First-principles data

DFT-r2SCAN predicts that Na4B2O5 (C2/c) has a zz component of the B electric-field-gradient tensor in its principal axis system of 2.61 ×10²¹ V/m², a η_Q(B) of 0.53, an absolute value of eQV_zz/h at the boron nucleus of 2.56 MHz and a highest nuclear quadrupole resonance frequency of boron of 1.34 MHz.